Compound, Symmetry, Functional, Result
AgBa3Zn3, "C2/m, No. 12", r2SCAN, unscreened plasma frequency 2.38 eV; Fermi-surface rms average of vF 2.85 ×10⁵ m/s; ρ·λ 26.4 ×10⁻¹⁶ Ω m²; lowest Drude plasma frequency 1.69 eV; maximum plasma energy ħω_p 2.77 eV; electrical resistivity times electron mean free path (ρ·λ) for transport along the best axis 20.7 ×10⁻¹⁶ Ω m²
IrY6Zn5, "Cmmm, No. 65", r2SCAN, unscreened plasma frequency 3.16 eV; Fermi-surface rms average of vF 3.71 ×10⁵ m/s; ρ·λ 19.2 ×10⁻¹⁶ Ω m²; lowest Drude plasma frequency 2.83 eV; maximum plasma energy ħω_p 3.59 eV; electrical resistivity times electron mean free path (ρ·λ) for transport along the best axis 15.2 ×10⁻¹⁶ Ω m²
InSrZn3, "I4mm, No. 107", r2SCAN, unscreened plasma frequency 5.91 eV; Fermi-surface rms average of vF 8.30 ×10⁵ m/s; ρ·λ 12.2 ×10⁻¹⁶ Ω m²; lowest Drude plasma frequency 5.80 eV; maximum plasma energy ħω_p 5.97 eV; electrical resistivity times electron mean free path (ρ·λ) for transport along the best axis 11.4 ×10⁻¹⁶ Ω m²
CCo3Sc, "Pm-3m, No. 221", r2SCAN, unscreened plasma frequency 3.35 eV; Fermi-surface rms average of vF 3.24 ×10⁵ m/s; ρ·λ 15.4 ×10⁻¹⁶ Ω m²; spin polarization of the current 42 %
InPdSrZn2, "Imm2, No. 44", r2SCAN, unscreened plasma frequency 5.48 eV; Fermi-surface rms average of vF 6.84 ×10⁵ m/s; ρ·λ 12.6 ×10⁻¹⁶ Ω m²; lowest Drude plasma frequency 4.31 eV; maximum plasma energy ħω_p 6.00 eV; electrical resistivity times electron mean free path (ρ·λ) for transport along the best axis 10.2 ×10⁻¹⁶ Ω m²
LaPt4Y2, "Immm, No. 71", r2SCAN, unscreened plasma frequency 3.44 eV; Fermi-surface rms average of vF 4.23 ×10⁵ m/s; ρ·λ 19.3 ×10⁻¹⁶ Ω m²; lowest Drude plasma frequency 2.93 eV; maximum plasma energy ħω_p 3.80 eV; electrical resistivity times electron mean free path (ρ·λ) for transport along the best axis 15.8 ×10⁻¹⁶ Ω m²
Cu9Mg3Y2, "C222, No. 21", r2SCAN, unscreened plasma frequency 4.63 eV; Fermi-surface rms average of vF 5.29 ×10⁵ m/s; ρ·λ 13.4 ×10⁻¹⁶ Ω m²; lowest Drude plasma frequency 4.30 eV; maximum plasma energy ħω_p 4.81 eV; electrical resistivity times electron mean free path (ρ·λ) for transport along the best axis 12.6 ×10⁻¹⁶ Ω m²
GdLaO2, "R-3m, No. 166", r2SCAN, unscreened plasma frequency 3.37 eV; Fermi-surface rms average of vF 5.09 ×10⁵ m/s; ρ·λ 23.5 ×10⁻¹⁶ Ω m²; lowest Drude plasma frequency 2.29 eV; maximum plasma energy ħω_p 3.79 eV; electrical resistivity times electron mean free path (ρ·λ) for transport along the best axis 19.0 ×10⁻¹⁶ Ω m²
AgAu3Zn4, "R-3m, No. 166", r2SCAN, unscreened plasma frequency 8.67 eV; Fermi-surface rms average of vF 14.1 ×10⁵ m/s; ρ·λ 9.39 ×10⁻¹⁶ Ω m²; lowest Drude plasma frequency 8.25 eV; maximum plasma energy ħω_p 8.88 eV; electrical resistivity times electron mean free path (ρ·λ) for transport along the best axis 8.96 ×10⁻¹⁶ Ω m²
InMg2Rh4Ti, "P4/mmm, No. 123", r2SCAN, unscreened plasma frequency 3.91 eV; Fermi-surface rms average of vF 5.97 ×10⁵ m/s; ρ·λ 21.4 ×10⁻¹⁶ Ω m²; lowest Drude plasma frequency 3.76 eV; maximum plasma energy ħω_p 4.20 eV; electrical resistivity times electron mean free path (ρ·λ) for transport along the best axis 19.6 ×10⁻¹⁶ Ω m²
antiperovskite CCo3Sn, -, r2SCAN, unscreened plasma frequency 2.60 eV; Fermi-surface rms average of vF 3.00 ×10⁵ m/s; ρ·λ 23.0 ×10⁻¹⁶ Ω m²; spin polarization of the current 7 %
Ti2Ni4Zn3, C2/m, r2SCAN, unscreened plasma frequency 2.53 eV; Fermi-surface rms average of vF 2.77 ×10⁵ m/s; ρ·λ 24.0 ×10⁻¹⁶ Ω m²; lowest Drude plasma frequency 1.84 eV; maximum plasma energy ħω_p 3.11 eV; electrical resistivity times electron mean free path (ρ·λ) for transport along the best axis 16.6 ×10⁻¹⁶ Ω m²
V3Si2, P4/mbm, r2SCAN, unscreened plasma frequency 2.55 eV; Fermi-surface rms average of vF 2.37 ×10⁵ m/s; ρ·λ 19.6 ×10⁻¹⁶ Ω m²; spin polarization of the current 34 %
IrNbTi2, "Fm-3m, No. 225", r2SCAN, unscreened plasma frequency 6.17 eV; Fermi-surface rms average of vF 4.57 ×10⁵ m/s; ρ·λ 6.52 ×10⁻¹⁶ Ω m²
Ba6I3PSe2, "C2/m, No. 12", r²SCAN+rVV10, unscreened plasma frequency 2.95 eV; Fermi-surface rms average of vF 5.76 ×10⁵ m/s; ρ·λ 33.3 ×10⁻¹⁶ Ω m²; lowest Drude plasma frequency 2.75 eV; maximum plasma energy ħω_p 3.08 eV; electrical resistivity times electron mean free path (ρ·λ) for transport along the best axis 31.2 ×10⁻¹⁶ Ω m²
fcc Y, Fm-3m, r2SCAN, unscreened plasma frequency 4.14 eV; Fermi-surface rms average of vF 3.63 ×10⁵ m/s; ρ·λ 10.6 ×10⁻¹⁶ Ω m²
ScAuZn4, P6/mmm, r2SCAN, unscreened plasma frequency 4.82 eV; Fermi-surface rms average of vF 7.77 ×10⁵ m/s; ρ·λ 18.4 ×10⁻¹⁶ Ω m²; lowest Drude plasma frequency 4.38 eV; maximum plasma energy ħω_p 5.59 eV; electrical resistivity times electron mean free path (ρ·λ) for transport along the best axis 14.7 ×10⁻¹⁶ Ω m²
Ba5Pd2In, I4/mcm, r2SCAN, unscreened plasma frequency 1.73 eV; Fermi-surface rms average of vF 2.58 ×10⁵ m/s; ρ·λ 47.6 ×10⁻¹⁶ Ω m²; lowest Drude plasma frequency 1.37 eV; maximum plasma energy ħω_p 1.88 eV; electrical resistivity times electron mean free path (ρ·λ) for transport along the best axis 40.8 ×10⁻¹⁶ Ω m²
Zr2PTe2, R-3m, r²SCAN+rVV10, unscreened plasma frequency 3.64 eV; Fermi-surface rms average of vF 6.21 ×10⁵ m/s; ρ·λ 23.5 ×10⁻¹⁶ Ω m²; lowest Drude plasma frequency 1.93 eV; maximum plasma energy ħω_p 4.25 eV; electrical resistivity times electron mean free path (ρ·λ) for transport along the best axis 17.2 ×10⁻¹⁶ Ω m²
YPt6Ga, P4/mmm, r2SCAN, unscreened plasma frequency 4.30 eV; Fermi-surface rms average of vF 4.00 ×10⁵ m/s; ρ·λ 12.2 ×10⁻¹⁶ Ω m²; lowest Drude plasma frequency 4.21 eV; maximum plasma energy ħω_p 4.34 eV; electrical resistivity times electron mean free path (ρ·λ) for transport along the best axis 12.0 ×10⁻¹⁶ Ω m²
AsBaGaIr2, "I4mm, No. 107", r2SCAN, unscreened plasma frequency 3.00 eV; Fermi-surface rms average of vF 5.96 ×10⁵ m/s; ρ·λ 33.2 ×10⁻¹⁶ Ω m²; lowest Drude plasma frequency 2.59 eV; maximum plasma energy ħω_p 3.69 eV; electrical resistivity times electron mean free path (ρ·λ) for transport along the best axis 24.9 ×10⁻¹⁶ Ω m²
C12Rh5Tb8, "C2/m, No. 12", r2SCAN, unscreened plasma frequency 2.32 eV; Fermi-surface rms average of vF 3.84 ×10⁵ m/s; ρ·λ 37.6 ×10⁻¹⁶ Ω m²; lowest Drude plasma frequency 1.62 eV; maximum plasma energy ħω_p 2.86 eV; electrical resistivity times electron mean free path (ρ·λ) for transport along the best axis 27.1 ×10⁻¹⁶ Ω m²
Sc3Y2, "R-3m, No. 166", r2SCAN, unscreened plasma frequency 2.67 eV; Fermi-surface rms average of vF 2.73 ×10⁵ m/s; ρ·λ 20.2 ×10⁻¹⁶ Ω m²; lowest Drude plasma frequency 2.60 eV; maximum plasma energy ħω_p 2.70 eV; electrical resistivity times electron mean free path (ρ·λ) for transport along the best axis 19.3 ×10⁻¹⁶ Ω m²
Ba2InGe2, P4/mbm, r2SCAN, unscreened plasma frequency 2.62 eV; Fermi-surface rms average of vF 3.86 ×10⁵ m/s; ρ·λ 30.6 ×10⁻¹⁶ Ω m²; lowest Drude plasma frequency 2.16 eV; maximum plasma energy ħω_p 2.83 eV; electrical resistivity times electron mean free path (ρ·λ) for transport along the best axis 27.9 ×10⁻¹⁶ Ω m²
BaAg2In9, P6/mmm, r2SCAN, unscreened plasma frequency 5.54 eV; Fermi-surface rms average of vF 8.27 ×10⁵ m/s; ρ·λ 14.0 ×10⁻¹⁶ Ω m²; lowest Drude plasma frequency 5.25 eV; maximum plasma energy ħω_p 5.68 eV; electrical resistivity times electron mean free path (ρ·λ) for transport along the best axis 13.6 ×10⁻¹⁶ Ω m²
MoNi6Zn, "P4/mmm, No. 123", r2SCAN, unscreened plasma frequency 2.12 eV; Fermi-surface rms average of vF 2.98 ×10⁵ m/s; ρ·λ 38.5 ×10⁻¹⁶ Ω m²; lowest Drude plasma frequency 2.02 eV; maximum plasma energy ħω_p 2.17 eV; electrical resistivity times electron mean free path (ρ·λ) for transport along the best axis 37.7 ×10⁻¹⁶ Ω m²
Ag4AuF5, "Immm, No. 71", r2SCAN, unscreened plasma frequency 0.29 eV; Fermi-surface rms average of vF 1.01 ×10⁵ m/s; ρ·λ 634 ×10⁻¹⁶ Ω m²; lowest Drude plasma frequency 0.29 eV; maximum plasma energy ħω_p 0.30 eV; electrical resistivity times electron mean free path (ρ·λ) for transport along the best axis 607 ×10⁻¹⁶ Ω m²
Hf2InP, "R-3m, No. 166", r2SCAN, unscreened plasma frequency 3.39 eV; Fermi-surface rms average of vF 5.45 ×10⁵ m/s; ρ·λ 24.7 ×10⁻¹⁶ Ω m²; lowest Drude plasma frequency 3.33 eV; maximum plasma energy ħω_p 3.51 eV; electrical resistivity times electron mean free path (ρ·λ) for transport along the best axis 23.8 ×10⁻¹⁶ Ω m²
HfNSc, "P3m1, No. 156", r2SCAN, unscreened plasma frequency 3.26 eV; Fermi-surface rms average of vF 3.77 ×10⁵ m/s; ρ·λ 18.5 ×10⁻¹⁶ Ω m²; lowest Drude plasma frequency 2.37 eV; maximum plasma energy ħω_p 3.62 eV; electrical resistivity times electron mean free path (ρ·λ) for transport along the best axis 15.2 ×10⁻¹⁶ Ω m²
IrLaY, "C2/m, No. 12", r2SCAN, unscreened plasma frequency 3.80 eV; Fermi-surface rms average of vF 3.72 ×10⁵ m/s; ρ·λ 14.0 ×10⁻¹⁶ Ω m²; lowest Drude plasma frequency 3.10 eV; maximum plasma energy ħω_p 4.71 eV; electrical resistivity times electron mean free path (ρ·λ) for transport along the best axis 10.5 ×10⁻¹⁶ Ω m²
HfZrAl2, P4/mmm, r2SCAN, unscreened plasma frequency 5.39 eV; Fermi-surface rms average of vF 5.65 ×10⁵ m/s; ρ·λ 10.1 ×10⁻¹⁶ Ω m²; lowest Drude plasma frequency 4.61 eV; maximum plasma energy ħω_p 5.74 eV; electrical resistivity times electron mean free path (ρ·λ) for transport along the best axis 8.84 ×10⁻¹⁶ Ω m²
CaIr3Ti2, "P4/mmm, No. 123", r2SCAN, unscreened plasma frequency 3.80 eV; Fermi-surface rms average of vF 4.34 ×10⁵ m/s; ρ·λ 16.0 ×10⁻¹⁶ Ω m²; lowest Drude plasma frequency 3.21 eV; maximum plasma energy ħω_p 4.76 eV; electrical resistivity times electron mean free path (ρ·λ) for transport along the best axis 9.21 ×10⁻¹⁶ Ω m²